First-principles data

| Crystal | Space group | Functional | V/N [Å³/atom] |
|---|---|---|---|
| 1T-chromium ditelluride | #164 | SCAN | 26.3 |
| CuN3 | I41/a | revPBE | 32.9 |